Computed values

We ran DFT (r2SCAN) on MgGa3Ru4(BO3)8 (R-3) and found that its shear modulus is 101 GPa and its Young's modulus E is 260 GPa.
When KSr2Y2Ge2O12As (P21/m, monoclinic) is calculated with hybrid DFT (HSE06), the formation energy is -2.46 eV atom⁻¹.
We ran r2SCAN+rVV10 on Cd31CmPTe23S8 (Cm) and found that its calculated VBM–CBM gap is 1.01 eV.
When MgCsAs (P4/nmm, tetragonal) is calculated with r2SCAN+rVV10, the magnetic moment per atom is 0.00 Bohr magnetons per atom.